Simulation summary

Within r²SCAN+D3(BJ), HfSnSe2Te2 in P3m1, #156 is found to have a length of lattice vector a of 3.911 Å and a lattice constant c of 13.04 Å. Within r²SCAN, tungsten substituting for tin in Ti2Sn in P63/mmc, #194 (1 in 12) is found to have a length of lattice vector a of 4.692 Å, a lattice constant c of 5.667 Å, an avg. dopant–NN distance (11 neighbors) of 2.890 Å and a relative change in volume per atom of -0.764 %. Within r²SCAN+D3(BJ), Be substituting for Sb in rhombohedral Sb2Te3 in R-3m (1 in 14) is found to have a length of lattice vector a of 4.243 Å, a lattice constant c of 31.09 Å, an avg. dopant–NN distance (6 neighbors) of 3.170 Å and a relative change in volume per atom of -1.223 %. Within r²SCAN, lutetium substituting for ytterbium in cubic Yb4As3 (1 in 16) is found to have a length of lattice vector a of 8.749 Å, an avg. dopant–NN distance (9 neighbors) of 3.110 Å and a relative change in volume per atom of -0.696 %. Within r²SCAN, Ag2Cu in P-3m1, #164 is found to have a length of lattice vector a of 2.831 Å and a lattice constant c of 20.07 Å. Within r²SCAN, TiTaAl4 in Cmcm, #63 is found to have a length of lattice vector a of 3.907 Å, a length of lattice vector b of 12.17 Å and a lattice constant c of 7.970 Å. Si substituting for C (next to 3 Ni and 6 Ti) in TiNiC in P-62m (1 in 9) was studied in r²SCAN, where its length of lattice vector a equals 5.695 Å, its lattice constant c equals 3.221 Å, its avg. dopant–NN distance (9 neighbors) equals 2.392 Å and its relative change in volume per atom equals 4.048 %. Within r²SCAN, In2Ga2Al3N7 in R3m, #160 is found to have a length of lattice vector a of 3.233 Å and a lattice constant c of 56.15 Å.